{"compound": "Li1 N4 P1 Si1 Zn1", "space_group": "Pc", "method": "r²SCAN+rVV10", "frequency of ¹⁴N's highest NQR line [MHz]": 2.125}